Computed values

compound; symmetry; case; method; remark; result
ZnInGaO4; R3m; Li-for-Ga substitution, ordered host, defect in charge state -2; GGA-PBEsol; its small supercell probably lowers the symmetry; "interatomic separation r(Li-O) for the 3 O atoms closest to Li 2.00 Å; stretching force constant between lithium and each of its 3 nearest oxygen atoms 1.0 eV/Å²; d(Li–O) for the 4th nearest O atom 2.03 Å; Li–O stretching force constant for the 4th nearest O atom 0.7 eV/Å²; d(Li–O) for the 5th nearest O atom 2.17 Å; Li–O stretching force constant for the 5th nearest O atom -0.3 eV/Å²"
monoclinic HfO2; P21/c; Li on Hf's site, charge -3; HSE; -; d(Li–O) for the 7th nearest O atom 2.60 Å
rutile SnO2; P42/mnm; Li-for-Sn substitution, charge state -3; r²SCAN; -; "interatomic separation r(Li-O) for the 2 O atoms closest to Li 2.10 Å; stretching force constant between lithium and each of its 2 nearest oxygen atoms 0.3 eV/Å²; d(Li–O) for the 3rd–6th nearest O atoms 2.14 Å; Li–O bond-stretching force constant k (3rd–6th closest O atoms) -0.1 eV/Å²"